Simulation summary

Within HSE06 hybrid DFT, a Cu atom occupying a Si lattice site in Mn5Si3-type Y5Si3 (substituted fraction x = 1/12) is found to have a near-Fermi-level density of states (DOS, window half-width ≈ 0.4 eV) of 0.524 states/eV per atom.
Ca2Cu4GeAs3 (#115) was studied in HSE06 hybrid DFT, where its calculated band gap Eg equals 0.0 eV.
Within HSE06 hybrid DFT, a La atom occupying a Sr lattice site (14-fold site) in Sr5Al6 (#187) (substituted fraction x = 1/20) (remark: doubtful: it includes the strain energy of another functional's geometry) is found to have a substitution energy E_sub of -0.8 eV.
Within HSE06+D3(BJ), an I atom occupying a Se lattice site in Ge2S3Se (#8) (substituted fraction x = 1/6) (remark: doubtful: it includes the strain energy of another functional's geometry) is found to have a substitution energy E_sub of 0.9 eV.